Computed values

## FeCo2Si3 (P212121)
r2SCAN meta-GGA results
net magnetic moment μ: 0.00 μ_B/atom

## tetragonal Ba2Sc12Pd10CuSb12S2 (P-4m2)
r2SCAN meta-GGA results
K0: 89 GPa

## hexagonal Ti5ZnSb3 (P63/mcm)
DFT (PBEsol) results
density: 7.17 g cm⁻³
energy relative to competing phases: -62 meV per atom
total DOS at the Fermi energy: 0.53 per eV per atom

## monoclinic MnCr22VO72 (Pm)
r2SCAN+rVV10 results
ΔEf: -1.65 eV per atom

## tetragonal SrZn7Ge8As16 (P-4)
HSE06 hybrid DFT results
calculated VBM–CBM gap: 0.69 eV

## monoclinic CuAl2Sn2As5 (C2)
HSE06 hybrid DFT results
calculated direct band gap: 0.94 eV
calculated energy gap including spin-orbit interaction: 0.87 eV

## Mn3N4 (Pnma)
r2SCAN meta-GGA results
net magnetic moment μ: 0.00 μ_B/atom

## orthorhombic La3InSe6 (P21212)
r2SCAN meta-GGA results
density: 6.06 g cm⁻³
energy relative to competing phases: -6 meV per atom
atomization energy per atom: 4.88 eV per atom